crystal & system & method & remark & relative energy (on-surface carbon taken as zero) [eV] \\
\hline
interstitial C in the subsurface of Si-terminated C54-TiSi2(111) & axes a < b < c, 1.5 C atoms/nm², most stable site 2.15 to 4.3 Å deep & rev-vdW-DF2 & this method missed its lab check on pure metals; the clean surface is partly reconstructed; reference state: a host atom moved far off its site & 1.40 \\